Simulation summary

Compound; Symmetry; System; Functional; Remark; Work function Φ [eV]
Au2Cu; Pnma; (100) surface, 8.3 Å film; HSE06; doubtful; 4.71
Co4PdNi; P-6m2; (11-20) surface, 5.1 Å film; PBEsol; -; 4.56
Sc-Co-Pd compound Sc5Co4Pd; No. 123; (110) surface plane, 4.3 Å film; vdW-DF2; -; 2.76
Pd-Ga-Al compound PdGaAl; No. 107; (100) surface plane, 10.0 Å film; PBEsol; -; 4.49
Sc-Zr-In compound Sc2ZrIn; No. 139; (100) surface plane, 6.6 Å film; r2SCAN; -; 3.38
titanium copper oxide (Ti3Cu2O); No. 213; (001) surface plane, 8.3 Å film; HSE06; -; 3.75
Ti2Ge; P-62m; (10-10) surface, 6.0 Å film; r2SCAN+SOC; -; 4.07
Sr-Cu compound SrCu3; No. 166; (11-20) surface plane, 8.3 Å film; vdW-DF-cx; -; 3.19
Ag4Al; I4/m; (100) surface, 9.5 Å film; r2SCAN+D4; -; 3.99
Mg-Pt-In compound MgPt2In; -; (100) slab, about 8 Å thick ({110} on the underlying tetragonal axes), with Sn for the outermost In; optB86b-vdW; -; 4.37
Ti-Mo compound TiMo3; No. 65; (010) surface plane, 6.7 Å film; r2SCAN+SOC; -; 4.72
Sr4Mg3Al; P4/mmm; (110) surface, 11.4 Å film; r2SCAN; -; 2.72
barium silver antimonide (BaAg3Sb2); No. 12; (110) surface plane, 13.2 Å film; r2SCAN; -; 3.45
La4InTe3; I4/mmm; (100) surface, 9.6 Å film; BLYP; -; 2.45
Mg2Sc2Pd; I4/mmm; (110) surface, 9.2 Å film; PBEsol; -; 3.48
scandium titanium nitride (Sc4TiN4); No. 87; (100) surface plane, 10.4 Å film; HISS; -; 1.93
lanthanum cobalt platinum germanide (La2CoPtGe4); No. 38; (010) surface plane, 10.7 Å film; r2SCAN; -; 3.74
strontium palladium germanide (Sr3Pd2Ge4); No. 12; (110) surface plane, 7.8 Å film; r2SCAN; -; 3.37
Au-In-Sn compound Au3In5Sn; -; (010) slab, about 14 Å thick ({110} on the underlying cubic axes); HSE06; -; 4.22
In4SbTe3; I4/mmm; (100) surface, 12.3 Å film; SOGGA; -; 4.43
yttrium manganese palladium silicide (YMnPdSi2); No. 119; (100) surface plane, 8.0 Å film; r2SCAN; -; 4.24
zirconium ruthenium oxide (Zr3RuO); -; (110) slab, about 9 Å thick (on the ordered crystal's own axes), with Hf for the outermost Zr; LDA; -; 3.10
hafnium selenide (Hf3Se2); No. 139; two-dimensional structure, 2 layers; r2SCAN+rVV10; doubtful; 3.94
Ir4Zn5; -; (110) film, about 11 Å thick ({100} on the underlying cubic axes), with Li for the outermost Zn; HSE06; -; 4.51